DFT results

With PBEsol, we obtain for monoclinic CuGe2 [No. 12] an average nearest-neighbor distance at the 11-coordinate Cu site of 2.793 Å.
Calculations on monoclinic Mg4Zr4CuPd7 [No. 8] with r2SCAN yield an average nearest-neighbor distance at the 11-coordinate Cu site of 2.796 Å.